In5Ga2 (P4/mbm) by r2SCAN -> energy above the convex hull 81 meV/atom
RhGeO4 (I41md) by r2SCAN -> spin-wave stiffness constant D 107 meV Å², exchange stiffness constant A_ex 0.72 pJ/m
NdCuS2 (P21/c), missing S atom (v_S), 4e site (0.41, 0.12, 0.72) by DD-RSH-CAM (remark: 4f levels left out) -> E(0/2+) - E_VBM 1.20 eV, E_CBM - E(0/2+) 1.13 eV
MnFe5Ge3 (P-31m) by r2SCAN with spin–orbit coupling -> magnetic anisotropy constant K 0.13 MJ/m³, magnetic anisotropy ΔE 0.015 meV per magnetic atom, magnetic anisotropy field H_K 0.27 T, magnetic hardness parameter 0.34, theoretical limit of the magnetic energy product (BH)_max 194 kJ/m³
NbCo2Ni (R-3m) by r2SCAN with spin–orbit coupling -> cobalt orbital moment m_orb for S ∥ c 0.028 Bohr magnetons, Co orbital moment for magnetization along the a axis 0.029 Bohr magnetons
MnCuAu2 (I4/mmm), 197Au Mössbauer spectrum by r2SCAN -> quadrupole splitting ΔE_Q of Au 0.38 mm/s, zz component of the Au electric-field-gradient tensor in its principal axis system 3.62 ×10²¹ V/m², asymmetry parameter η of the Au EFG tensor 0.06
amorphous Al50N50 (at.%), Ir substitutional on Al (Ir_Al) by HSE06 (remark: this method missed its lab check in oxides; a learned potential made the glass) -> SD of vertical charge transition level from E_VBM across defect sites (q: -2 → -1) 0.52 eV
mawbyite (PbFe2(AsO4)2(OH)2) by r2SCAN with spin–orbit coupling -> orbital magnetic moment of iron with spins along [0.47 0 1] 0.017 Bohr magnetons, orbital magnetic moment of iron with spins along [1 0 −0.23] 0.015 Bohr magnetons
BeCN2 (I-42d), Sc substitutional on Be (Sc_Be), chemical potentials set by the host's decomposition products by r2SCAN with HSE06 band edges -> ΔE_f(q = +1) with the Fermi energy at the VBM -0.73 eV
La2Au3As3 (P63/mcm) by r2SCAN+rVV10 -> zz component of the Au electric-field-gradient tensor in its principal axis system 44.9 ×10²¹ V/m², asymmetry parameter η of the Au EFG tensor 0.25
2H-moly disulfide, Bi substitutional on Mo (Bi_Mo) by HSE06 (remark: further charges may be stable) -> 0–0 transition energy for electron capture starting from charge state 0 1.05 eV, lattice relaxation energy for electron capture by the 0 charge state 0.03 eV, emission peak energy for radiative electron capture in charge state 0 1.03 eV, emission linewidth at 300 K for electron capture by the 0 charge state 0.09 eV
Pt3Cu2Au (Fddd) by r2SCAN -> zz component of the Au electric-field-gradient tensor in its principal axis system 7.83 ×10²¹ V/m², asymmetry parameter η of the Au EFG tensor 0.93
CaPdAuGa2 (I-4m2), 197Au Mössbauer spectrum by r2SCAN -> quadrupole splitting ΔE_Q of Au 0.85 mm/s, zz component of the Au electric-field-gradient tensor in its principal axis system 7.97 ×10²¹ V/m², asymmetry parameter η of the Au EFG tensor 0.00
monoclinic ZrO2 (P21/c), Cl on O's site next to Sr on Zr's site by HSE06 (remark: Cl_O–Sr_Zr(+1) is lower with its parts further apart) -> E(1+/3+) - E_VBM 0.82 eV, E_CBM - E(1+/3+) 4.47 eV, E(1-/1+) - E_VBM 1.09 eV, E_CBM - E(1-/1+) 4.20 eV
AuSb3 (Cmmm) by r2SCAN+rVV10 -> zz component of the Au electric-field-gradient tensor in its principal axis system -4.08 ×10²¹ V/m², asymmetry parameter η of the Au EFG tensor 0.91, Au quadrupolar coupling magnitude 54.0 MHz, highest nuclear quadrupole resonance frequency of gold 30.5 MHz
NaBaCrH6 (F-43m) by r2SCAN with spin–orbit coupling -> chromium orbital moment m_orb for S ∥ c -0.016 Bohr magnetons, Cr orbital moment for magnetization along the a axis -0.016 Bohr magnetons
Ca5Au2Ge (I4/mcm), 197Au Mössbauer spectrum by r2SCAN -> quadrupole splitting ΔE_Q of Au -1.40 mm/s, zz component of the Au electric-field-gradient tensor in its principal axis system -12.9 ×10²¹ V/m², asymmetry parameter η of the Au EFG tensor 0.38
MnAg2Au (Pmm2), 197Au Mössbauer spectrum by r2SCAN -> quadrupole splitting ΔE_Q of Au -0.71 mm/s, zz component of the Au electric-field-gradient tensor in its principal axis system -6.63 ×10²¹ V/m², asymmetry parameter η of the Au EFG tensor 0.31
ZrMn4P2 (P42/mnm) by r2SCAN with spin–orbit coupling -> manganese orbital moment m_orb for S ∥ c 0.023 Bohr magnetons, Mn orbital moment for magnetization along the a axis 0.016 Bohr magnetons
CsK3Au2H6 (P-3m1) by r2SCAN -> Au quadrupolar coupling magnitude 1349 MHz, highest nuclear quadrupole resonance frequency of gold 674 MHz
AlTa3(PO4)6 (R3), calculated at 300 K by r2SCAN -> phonon thermal conductivity along the a axis 1.8 W/m-K, κ_L,b 1.8 W/m-K, lattice part of the thermal conductivity along c 1.3 W/m-K
Ca6AuIn5 (Cmmm), 197Au Mössbauer spectrum by r2SCAN -> quadrupole splitting ΔE_Q of Au -0.61 mm/s, zz component of the Au electric-field-gradient tensor in its principal axis system -5.56 ×10²¹ V/m², asymmetry parameter η of the Au EFG tensor 0.46
CrNi3Ir (P21/m), 193Ir Mössbauer spectrum by r2SCAN -> quadrupole splitting ΔE_Q of Ir 0.37 mm/s, zz component of the Ir electric-field-gradient tensor in its principal axis system 2.36 ×10²¹ V/m², asymmetry parameter η of the Ir EFG tensor 0.27
VRh2Ir (Ama2) by r2SCAN -> Ir quadrupolar coupling magnitude 172 MHz, highest nuclear quadrupole resonance frequency of iridium 90.3 MHz